{"compound": "cleavage of Pt(CH₃)₃* into Pt(CH₃)₂* and CH₃* on PtSi(011) terminated by Si (axis convention b < a < c)", "method": "harmonic transition-state theory on RPBE//rev-vdW-DF2", "remark": "no saddle was found on the path", "log10(k1/s⁻¹), forward step, T = 200 °C": 13.0, "log10(k1/s⁻¹), forward step, T = 300 °C": 13.1, "log10(k1/s⁻¹), forward step, T = 400 °C": 13.1}
{"compound": "aqueous cleavage of the Si-H bond of Si(SiH3)3-H (a cluster model of silicon) by two HF", "system": "with 3 extra waters treated explicitly, 1 mol L⁻¹ preassembled etchant, direct pathway involving no adduct", "method": "PBE0-D3(BJ)/SMD//B3LYP-D4", "remark": "this method missed its lab check", "ΔG of the reactant complex vs. separated reactants (25 °C) [kJ mol⁻¹]": 33.3, "ΔG‡ vs. separated reactants (Si–F formation, Si–H cleavage, 5 H transfers, 25 °C) [kJ mol⁻¹]": 101.0, "ΔG(separated reactants → product complex) at 25 °C [kJ mol⁻¹]": 1.9}
{"compound": "gas-phase dissociative ionization e⁻ + SiH2(NEt2) → SiH(NEt2) + H⁺ + 2 e⁻", "method": "r²SCAN-D4//ωB97X-D3(BJ)", "remark": "not checked against measurements", "0 K thermochemical threshold energy [eV]": 15.95}
{"compound": "Gd/Ta co-substituted Pca2₁ HfO₂ (Gd on 3.12% of cation sites, Ta on 3.12% of cation sites)", "system": "σ = 0, Hf₃₀GdTaO₆₄ SQS (one configuration), homogeneous P reversal through Pbcm, O anions traversing the metal planes", "method": "DFT (PBEsol)", "remark": "the same calculation in r2SCAN+rVV10 missed its lab check; real films switch at far lower fields", "intrinsic Ec from the steepest slope of the path (forward) [MV/cm]": 19.6, "intrinsic coercive field for backward switching, from the steepest slope of the energy path [MV/cm]": 20.5}
{"compound": "isolated neutral Fe–Nb diatomic system", "system": "putative electronic ground state", "method": "scalar-relativistic r²SCAN", "HOMO energy at 1.2 Å [eV]": -3.29, "HOMO energy at 1.3 Å [eV]": -3.08, "HOMO energy at 1.4 Å [eV]": -2.58, "HOMO energy at 1.5 Å [eV]": -2.76, "HOMO energy at 1.6 Å [eV]": -2.88, "HOMO energy at 1.8 Å [eV]": -2.90}
{"compound": "Al(CH₃)₂Cl adsorbed on the CO-precovered (8.5 nm⁻²), Al/Ni-terminated NiAl(110) surface", "system": "in-plane cell area 0.94 nm²", "method": "r²SCAN+rVV10//rev-vdW-DF2", "remark": "the same calculation in rev-vdW-DF2 missed its lab check on clean surfaces; it binds differently on the clean surface", "shift in adsorption energy vs. the clean surface (positive if weaker) [eV]": 0.61}
{"compound": "hydroxylated monoclinic ZrO₂(1̄11) with 4.5 bridging OH nm⁻²", "system": "bis(ethylcyclopentadienyl)ruthenium adsorbed on a full inhibitor layer of trimethoxy(propyl)silane (bound by Si(nPr)(OMe)3 + H* → SiC5H13O2* + CH4O; 2.3 per nm²), lateral cell area 1.33 nm², under 10 Pa of gas", "method": "transition-state theory on rev-vdW-DF2//r²SCAN+rVV10", "remark": "not checked against measurements; with estimated vibrations", "base-10 logarithm of the equilibrium fractional coverage of the intact adsorbate at 250 °C, without reactions": -9.7}
{"compound": "Si", "system": "substitutional lithium impurity (LiSi), q = -1, S = 2/2, without phonon–carrier scattering, n_def = 1×10²⁰ cm⁻³", "method": "r²SCAN + T-matrix and Boltzmann transport", "remark": "this method missed its lab check on dopants that give free carriers; leaves out scattering by the defect's spin or reorientation; rough, as its electronic state depends on the k-points; rough, as an atom is too loosely held to be harmonic", "average phonon-defect scattering rate at 1 THz due to force-constant changes only [ns⁻¹]": 180, "average phonon-defect scattering rate at 1.5 THz due to force-constant changes only [ns⁻¹]": 11, "average phonon-defect scattering rate at 2 THz due to force-constant changes only [ns⁻¹]": 52, "average phonon-defect scattering rate at 3 THz due to force-constant changes only [ns⁻¹]": 270, "average phonon-defect scattering rate at 4 THz due to force-constant changes only [ns⁻¹]": 150, "average phonon-defect scattering rate at 6 THz due to force-constant changes only [ns⁻¹]": 170}
{"compound": "Heusler LuCu₂In", "space_group": "Fm3̄m", "system": "monocrystalline with (110) top facet, current flow in the plane of that facet and normal to [11̄0], zero surface specularity", "method": "r²SCAN + a Boltzmann size-effect model", "remark": "not checked against measurements; its bulk resistivity comes from a calculation that missed its lab check", "resistivity of a 5 nm wide square wire at 295 K [μΩ-cm]": 32.4, "resistivity of a 10 nm wide square wire at 295 K [μΩ-cm]": 23.3, "resistivity of a 20 nm wide square wire at 295 K [μΩ-cm]": 18.6}
{"compound": "interstitial Sn in a-SiN:H with 20 at.% H", "system": "lowest-energy site per supercell, averaged over supercells", "method": "r²SCAN+rVV10 on r²SCAN geometries", "remark": "not checked against measurements; the glass is a bond-switching model; the guest binds to a flaw of the glass in some cells", "(2+/0) transition level above the valence band [eV]": 1.48}
{"compound": "Ru(acac)3 adsorbed on β-Si3N4(0001) with 6.0 F and 6.0 NH per nm²", "system": "not dissociated, surface concentration 0.67E14 cm-2", "method": "RPBE-D3//r²SCAN+rVV10", "remark": "not checked against measurements", "adsorption energy, defined as E(adsorbate/surface) − E(surface) − E(free adsorbate) [eV]": -0.62}
{"compound": "HfO₂ + 6.25 at.% Ti (cation basis), orthorhombic Pbca, antipolar", "system": "Hf₃₀Ti₂O₆₄ SQS supercell, one configuration, matched to the polar phase's (111) plane at +1% biaxial strain, own lowest-energy orientation", "method": "HSE06 on r²SCAN+rVV10 geometries", "remark": "not checked against measurements", "calculated band gap (counting any defect levels) [eV]": 4.60}
{"compound": "complexation reaction [MoO₄]²⁻ + C₆H₅NO₂ = [MoO₃(C₆H₄NO₂)(OH)]²⁻ in water", "system": "ligand, in any protonation state: picolinate", "method": "ωB97M-V/SMD//B3LYP-D4 with no outer waters", "remark": "not checked against measurements, and ωB97M-V/SMD's mean absolute error on binding constants is 8.1 log units", "decimal logarithm of the equilibrium constant K at 25 °C": -1.8, "standard molar Gibbs energy of reaction at 25 °C [kJ mol⁻¹]": 10.0}
{"compound": "Ti₂GaN MAX phase", "system": "r2SCAN lattice parameters and atomic positions", "method": "LAK + Boltzmann transport with a constant mean free path", "remark": "the same calculation in r2SCAN missed its lab check", "ordinary Hall coefficient R0 at 295 K in a weak field parallel to a (negative for electron-like carriers) [×10⁻¹⁰ m³/C]": -1.95, "ordinary Hall coefficient R0 in the low-field limit (T = 295 K, H ∥ c, negative for electrons) [×10⁻¹⁰ m³/C]": -3.48, "direction-averaged ordinary low-field Hall coefficient RH at 295 K (negative for electrons) [×10⁻¹⁰ m³/C]": -2.46}
{"compound": "a shorted capacitor of tetragonal (P4mm) PbTiO3 (001) between RuO2-ended SrRuO3(001) electrodes", "system": "13 cation planes thick, ending in PbO, cubic perovskite SrRuO3 strained to fit the film, abrupt single-domain model", "method": "PBEsol with a finer k-mesh on r²SCAN+rVV10 geometries", "remark": "the same calculation in HSE06 missed its lab check; a band edge is near the Fermi level in r2SCAN+rVV10, so carriers may spill into the film", "electron barrier height for polarization directed away from the interface [eV]": 0.92, "Φn (P pointing toward the interface) [eV]": -0.01, "hole barrier Φh at the interface with negative bound polarization charge [eV]": 0.69, "EF − EV at the interface that the polarisation points towards [eV]": 1.62}
{"compound": "ordered inverse spinel Zn₂SnO₄", "space_group": "P4₁22", "system": "bismuth-for-zinc substitution (BiZn), Wyckoff position 4c, coordinated by 4 O at an average distance of 1.99 Å", "method": "hybrid DFT (HSE06)", "remark": "not converged with the cell's size; spin-orbit coupling matters here, and is left out; a charge may not be stable; the carriers may be the host's own; the host's gap may be too narrow", "(3+/2+) triple donor level above the valence band [eV]": 0.24, "(3+/2+) triple donor level below the conduction band [eV]": 3.09}
{"compound": "the reaction Rh(CH2CHCH2)3(g) + AlI3(g) + 3/2 H2(g) → RhAl(s) + 3 CH3CHCH2(g) + 3/2 I2(g)", "method": "rev-vdW-DF2", "remark": "this method missed its lab check, putting depositions too far uphill", "electronic contribution to the reaction energy [eV]": -1.34, "reaction free energy at 200 °C with each gas at 1 bar [eV]": -2.17, "reaction free energy at 300 °C with each gas at 1 bar [eV]": -2.38, "reaction free energy at 400 °C with each gas at 1 bar [eV]": -2.59}
{"compound": "clean NiSi(010) (Pnma setting, b the shortest axis)", "system": "O atom (in O3Ru; bonded to Ru, and to 2 Ni of the surface) of reacted RuO4 (split into O3Ru (on Ni and Si) and O (on Si)), adsorbate coverage of 0.89 per nm²", "method": "RPBE ΔSCF on r²SCAN+rVV10 geometries", "remark": "its lab check passed, but had no case like this; the thin slab distorts; the surface is metastable, as it has a lower form; other products may be lower", "EB(O 1s) (EF = 0, calibrated to one experimental line) [eV]": 529.79}
{"compound": "gaseous RuCl4", "system": "name: ruthenium tetrachloride", "method": "binary-encounter-Bethe (BEB) theory on Hartree-Fock orbitals with an ωB97M-V threshold", "remark": "not checked against measurements; Hartree-Fock's electronic state may differ from DFT's; a ground state's spin is unsure", "total electron impact ionisation cross-section at 10 eV [Å²]": 0.0221, "total electron impact ionisation cross-section at 12 eV [Å²]": 0.489, "total electron impact ionisation cross-section at 15 eV [Å²]": 1.77, "total electron impact ionisation cross-section at 20 eV [Å²]": 5.55, "total electron impact ionisation cross-section at 30 eV [Å²]": 10.8, "total electron impact ionisation cross-section at 50 eV [Å²]": 15.1}
{"compound": "polar orthorhombic (Pca21) HfO2 with Sc on 6.25% of the cation sites and Nb on 6.25% of the cation sites", "system": "stress-free, one quasi-random Hf28Sc2Nb2O64 cell, uniform polarization reversal with oxygen crossing the cation planes, through Pbcm", "method": "DFT (r2SCAN)", "remark": "not checked against measurements", "switching barrier Eb [meV per formula unit]": 169.5, "energy of the polarization-reversed state with respect to the starting state, for a fixed dopant arrangement [meV per formula unit]": 1.3, "½ΔP on switching, c-axis component [μC/cm2]": 69.3}
{"compound": "a-Al₂O₃ on a-InGaZnO₄", "system": "O atom (bonded to 1 Ga at 1.88 Å, 2 Zn at 2.04 to 2.06 Å and 1 In at 2.32 Å; 6.6 Å into the amorphous InGaZnO4 from the interface) in a stack", "method": "hybrid DFT (HSE06)", "remark": "one small model of the interface", "IAO partial charge on O in the ground state [e]": -1.03}
{"compound": "Cl-substituted hydroxylated β-Ga₂O₃(010) (8.7 OH/nm² replaced, out of 5.8 terminal and 5.8 bridging OH/nm²)", "system": "reaction OH(surface) + HCl(g) → Cl(surface) + H2O(g), surface area of 1.37 nm² per cell", "method": "rev-vdW-DF2//r²SCAN+rVV10", "remark": "not checked against measurements; a rebuilt layer, which a real surface needn't reach", "average reaction energy from zero to this coverage [eV]": -0.14, "interval-averaged reaction energy (coverage from 5.8/nm² to the current coverage) [eV]": 0.26}
{"compound": "(111) surface of germanium with every outermost atom terminated by a single hydrogen atom", "system": "etch step (*Ge)3GeF + HF(g) → (*Ge)2GeF2 + *GeH (HF breaking the Ge-Ge back bond), simulation cell of 1.25 nm²", "method": "r²SCAN+rVV10", "remark": "this method missed its lab check on barriers", "ΔE‡ relative to the adsorbed reactants [eV]": 1.96, "transition state energy ETS referenced to the free reactants [eV]": 1.49, "backward activation energy Ea,b [eV]": 1.25}
{"compound": "gas-phase reaction GeMe3(NEt2) → GeMe3(NHEt) + C2H4", "method": "transition-state theory on PBE0-D3(BJ)", "remark": "not checked against measurements", "base-10 logarithm of the high-pressure limiting rate constant (in s⁻¹) at 200 °C": -15.1, "base-10 logarithm of the high-pressure limiting rate constant (in s⁻¹) at 300 °C": -10.1, "base-10 logarithm of the high-pressure limiting rate constant (in s⁻¹) at 400 °C": -6.6}
{"compound": "ZrF₄ bulk", "space_group": "C2/c", "system": "etch reaction ZrF4(s) + HCl(g) → ZrF3Cl(g) + HF(g)", "method": "r²SCAN+rVV10", "overall ΔE per removed atom [eV]": 2.79}
{"compound": "the aqueous cleavage of the Si-N bond of Si(NH2)2-NH in the ring Si(NH2)2NH(SiH2NH)3 (a cluster model of silicon nitride) by HF", "system": "3 further explicit waters, etchant at 1 mol/L, associative path", "method": "ωB97M-V/SMD//B3LYP-D4", "remark": "this method missed its lab check", "ΔE_elec of the adduct intermediate Int3 vs. separated reactants [kJ mol⁻¹]": -69.2, "electronic energy of the fourth transition state (Si–N bond breaking) with respect to the isolated reactants [kJ mol⁻¹]": -64.0, "E_elec(PC) rel. to isolated reactants [kJ mol⁻¹]": -148.5}
{"compound": "Si substituting for Hf paired with an O vacancy at the 180° domain wall on (010) in polar orthorhombic (Pca2₁) Hf₀.₅Zr₀.₅O₂", "system": "tetragonal pattern preserved, polar layers aligned, layered cation ordering along c, charge state 0, defect at (0, 0, 0) and (0.25, -0.25, 0.25) in the nonpolar parent cell, 3-fold coordinated O site, one defect per 53 Å² of wall area, wall motion with O remaining inside its cation tetrahedron", "method": "LDA on r²SCAN+rVV10 geometries", "remark": "not checked against measurements", "domain-wall motion barrier without the defect, for the same wall area [eV]": 0.080}
{"compound": "amorphous In-Ga oxide (In:Ga = 1:5)", "system": "O atom (of those within 4 Å) whose 1s level changes most at an O vacancy holding one H (charge -1; with two electrons trapped on metals)", "method": "HSE06 on r²SCAN geometries", "remark": "such values missed their lab check; a learned potential made the glass; some sites include a lasting rearrangement of the glass; most sites are probably less stable than at charge +1", "¹⁷O NMR quadrupolar coupling magnitude abs(C_Q), averaged over 6 sites [MHz]": 4.61, "unsigned ¹⁷O QCC (C_Q), min. over 6 sites [MHz]": 3.38, "upper end of the range of ¹⁷O C_Q magnitudes across 6 sites [MHz]": 6.23, "spread (1 s.d.) in the absolute value of the nuclear quadrupole coupling constant C_Q of ¹⁷O among 6 sites [MHz]": 1.28}
{"compound": "the gas-phase dissociative electron attachment e⁻ + AlMe(SiH3) → Al(SiH3)⁻ + CH3", "method": "PBE0-D3(BJ)//ωB97X-D3(BJ)", "remark": "not checked against measurements", "0 K thermochemical threshold energy [eV]": 1.35}
{"compound": "MoO₂Cl₂ + SiHCl₃ → MoO₂(SiCl₃)Cl + HCl (silylation, gas phase)", "method": "PBE0-D3(BJ)//ωB97X-D3(BJ)", "remark": "not checked against measurements", "Δ‡H at 298 K (singlet PES, referenced to separated reactants) [kJ mol⁻¹]": 156.8}
{"compound": "As1 In1", "system": "tin-for-arsenic substitution (SnAs)", "method": "DD-RSH-CAM", "remark": "a charge may not be stable; this method missed its lab check", "lower end of the stable charge-state range [e]": -1}
{"compound": "amorphous indium gallium oxide with an atomic In:Ga ratio of 3:1", "system": "Ga atom (neighbours O at 1.81, 1.85 and 1.86 Å; H at 1.64 Å; nearest metal In at 3.07 Å; 1.63 Å from the defect) at an O vacancy holding one H (charge -1; as H on metal; the missing O was bonded to 3 In and 1 Ga; nearest metals Ga at 1.6 Å, In at 2.3 Å, In at 2.6 Å, In at 3.0 Å and In at 3.6 Å)", "method": "HSE06 on r²SCAN geometries", "remark": "such values missed their lab check; a learned potential made the glass; it may ionize in a larger cell; metals trap two of the electrons, and in HSE06 such forms are almost never as stable as charge +1", "nuclear quadrupole coupling constant C_Q of ⁷¹Ga [MHz]": -11.2, "η (EFG)": 0.64}